First-principles data

- N on O's site near the interface of Al2O3 on GaN(0001), 2.7 Å into the amorphous Al2O3 from interface 1, the Ga face, (0001), of GaN against Al2O3, at a site bonded to 3 Al: HSE06 (remark: one site in one model; this method missed its lab check) isotropic part of the 14N hyperfine tensor at the atom with the largest spin, charge state 0 23.4 MHz
- defect complex of N_O and H near the interface of amorphous Al₂O₃ on amorphous InGa₃Zn₂O₈, 6.3 Å from interface 1 on the amorphous InGa₃Zn₂O₈ side: HSE06 (remark: one site in one model; this method missed its lab check) isotropic part of the 14N hyperfine tensor at the atom with the largest spin, charge state +1 37.3 MHz
- N_i near the a-Al₂O₃/a-InGaZnO₄ interface, 1.1 Å into the amorphous InGaZnO4 from interface 1, bonded to 1 Ga + 2 O at charge +3, bonded to 1 Al + 1 Ga + 1 O + 1 Zn at charge -1: HSE06 (remark: one site in one model; this method missed its lab check) isotropic part of the 14N hyperfine tensor at the atom with the largest spin, charge state 0 41.3 MHz
- O_N substitutional at a three-Ga-backed N dangling-bond site near a Si₃N₄/polar-face GaN interface, 1.1 Å from the Si₃N₄/N-face GaN(0001̄) interface (interface 2), on the GaN side: HSE06 (remark: one site in one model; this method missed its lab check) isotropic part of the 14N hyperfine tensor at the atom with the largest spin, charge state +1 35.9 MHz
- an O vacancy with added N near the interface of amorphous Al2O3 on bixbyite In2O3(001), 4.7 Å into the bixbyite In2O3 from interface 1: HSE06 (remark: one site in one model; the defect moves or rebonds away from this site; this method missed its lab check) isotropic part of the 14N hyperfine tensor at the atom with the largest spin, charge state +4 39.9 MHz
- N on O's site near the interface of amorphous HfO2 on amorphous SiO2, 1.3 Å into the amorphous HfO2 from interface 1, at a site bonded to 3 Hf: HSE06 (remark: one site in one model; this method missed its lab check) isotropic part of the 14N hyperfine tensor at the atom with the largest spin, charge state 0 20.2 MHz
- Al vacancy near the interface of pseudomorphic Al₀.₅Ga₀.₅N on GaN(0001), 4.1 Å deep on the Al₀.₅Ga₀.₅N side of interface 1 with Ga-polar (0001) GaN, 4 N neighbours: HSE06 (remark: one site in one model; this method missed its lab check) isotropic part of the 14N hyperfine tensor at the atom with the largest spin, charge state 0 11.4 MHz